Calculated properties

[vdW-DF2] NiHfSi3 (space group Cmmm), (100) facet, d_slab = 3.9 Å (remark: doubtful: it includes the strain energy of another functional's geometry): surface formation energy = 0.90 J m⁻²
[r2SCAN+rVV10+SOC] Bi2Sb4S2Te7 (space group P3m1), neutral Bi vacancy (next to 6 Te), 45-atom cell, from the pure elements (remark: doubtful: it includes the strain energy of another functional's geometry): E_form = 1.70 eV
[r2SCAN+SOC] Rh3GeBi2 (space group Cmc2_1), (100) facet, d_slab = 11.6 Å: density of states within about 0.2 eV of the Fermi energy = 0.631 states/eV per atom
[GGA-PBEsol] Sc2SnN (space group P63/mmc), (10-10) surface, 14.1 Å film: electron work function = 3.27 eV
[LDA] SnGaIr4U4 (space group P4/m): density of states within about 0.4 eV of the Fermi energy = 2.365 states/eV per atom, spin polarisation of the electronic states near the Fermi level = 22.70 %, maximum site-projected spin moment = 0.517 μ_B
[GGA-PBEsol] Ga2Te5 (space group I4/m), Na substituting for Te (4-fold site), 1 in 20: energy of substitution = -0.73 eV
[PET-MAD-S 1.6 (machine-learned potential)] Al3AgLa12 (space group P4/mmm), point defect Ga_Al (site 2 of 2), site fraction 1/6: energy of substitution = -0.23 eV
[mBEEF] GaNiFe2 (space group I4/mmm): density of states within about 0.4 eV of the Fermi energy = 0.748 states/eV per atom, spin polarisation of the electronic states near the Fermi level = -53.51 %, maximum site-projected spin moment = 2.596 μ_B
[LDA] Ge3C (space group R-3m), (11-20) facet, d_slab = 7.3 Å: electron work function = 4.38 eV
[PET-OMat-S (machine-learned potential)] AuNi4Ti (space group F-43m), point defect H_i^{0}, 24-atom host supercell, chemical potentials taken from the elemental phases: E_form = 0.22 eV
[r²SCAN] Rh3Ni2 (space group I4/mmm), neutral Ni-on-Rh antisite (next to 8 Ni and 4 Rh), 25-atom cell: spin polarisation of the electronic states near the Fermi level = -25.25 %, cell spin magnetic moment = 21.34 μ_B, maximum site-projected spin moment = 1.001 μ_B
[GGA-PBEsol] Ni4Fe3Mn3 (space group P4/mmm), (110) facet, d_slab = 6.9 Å: average nearest-neighbor distance ⟨dNN⟩ = 2.416 Å, z_max − z_min of the slab's atomic positions = 6.035 Å, minimum distance between any two atoms = 2.298 Å